Simulation summary

## Ti(OiPr)4 adsorbed on a free monolayer of MoS2, not dissociated, surface concentration 0.72E14 cm-2
r2SCAN+rVV10 results
minimum non-bonding separation of adsorbate Ti from surface S: 3.42 Å
largest Ti-O bond length change upon adsorption: 0.012 Å

## TiCl4 adsorbate on a substrate-free WS2 monolayer, not dissociated, surface concentration 0.72E14 cm-2
r2SCAN+rVV10 results
minimum non-bonding separation of adsorbate Ti from surface S: 3.93 Å
largest Ti-Cl bond length change upon adsorption: 0.003 Å